Calculations on the aqueous oxidation of the Si-Ge bond of SiH2(GeH3)-GeH3 (a cluster model of SiGe) by H2O2 with F⁻ (3 further explicit waters, etchant at 1 mol/L, its parts already together, multistep oxidation) with ωB97M-V/C-PCM//B3LYP-D4 (remark: this method missed its lab check; the change with temperature is unreliable; ωB97M-V's barriers for Ge and SiGe are far above those from measured etch rates) yield a log10 of the per-bond transition state theory rate in s⁻¹ at 80 °C with 1 M preformed etchant complex of -2.8. With PBE0-D3(BJ)/SMD//B3LYP-D4, we obtain for the cleavage of the Si–N bond of the silicon nitride cluster model Si(NH2)F2-N(SiH3)2 by H3PO4 in aqueous solution (3 further explicit waters, etchant at 1 mol/L, associative path) (remark: this method missed its lab check; the change with temperature is unreliable; ωB97M-V's Si-N barriers are far below those from measured etch rates) a decadic logarithm of the Eyring–Polanyi rate per bond in s⁻¹ at 80 °C with etchant at 1 mol dm⁻³ of 5.5 and a decadic logarithm of the Eyring–Polanyi rate per bond in s⁻¹ at 160 °C with etchant at 1 mol dm⁻³ of 4.8.